First-principles data

formula	case	theory	remark	result
InGaZnO₄ in the amorphous phase	O atom (of a hydroxyl; neighbours Ga at 1.86 Å (which has 5 O), In at 2.14 Å (5 O); H at 0.982 Å; 0.98 Å from the defect) at interstitial H (charge -1; as a hydroxyl; nearest metals Ga at 2.3 Å, In at 2.8 Å, In at 2.9 Å, In at 3.2 Å and In at 3.3 Å)	r2SCAN ΔSCF	a learned potential made the glass; it may ionize in a larger cell; metals trap two of the electrons, and in HSE06 such forms are almost never as stable as charge +1; without the cell's charged background, about 0.2 eV higher per unit of positive charge	O 1s binding energy relative to the average for oxygen in the defect-free film 1.33 eV
amorphous phase of In-Ga-Zn-O with 2:3:1 cation stoichiometry	O atom (of a hydroxyl; neighbours Ga at 2.02 Å (which has 5 O), Ga at 2.06 Å (5 O), Zn at 2.06 Å (5 O); H at 0.985 Å; 0.98 Å from the defect) at interstitial H (charge +1; as a hydroxyl; nearest metals Ga at 2.6 Å, Zn at 2.6 Å, Ga at 2.6 Å, Ga at 2.9 Å and Ga at 3.3 Å)	LAK ΔSCF on r2SCAN geometries	a learned potential made the glass; without the cell's charged background, about 0.2 eV higher per unit of positive charge	O 1s binding energy relative to the average for oxygen in the defect-free film 1.65 eV
alpha-quartz SiO₂	complex of germanium incorporated on the silicon sublattice and a hydrogen interstitial, charge -1, atom: O with 1 Si at 1.59 Å and 1 Ge at 1.89 Å, 1.7 Å from the defect	HSE06 ΔSCF on r2SCAN geometries	such values missed their lab check	ΔEB(O 1s) relative to the perfect crystal -2.95 eV
monoclinic Ga₂O₃	missing gallium atom, charge -3, on the Ga site with 4 O at 1.84 to 1.87 Å, atom: O with 3 Ga at 1.89 to 1.94 Å, 2.0 Å from the defect	PBEsol ΔSCF on r2SCAN geometries	such values missed their lab check	O 1s XPS chemical shift vs. the equivalent site in the defect-free crystal -2.07 eV; O 1s XPS chemical shift vs. the mean of all oxygen sites in the defect-free crystal -1.96 eV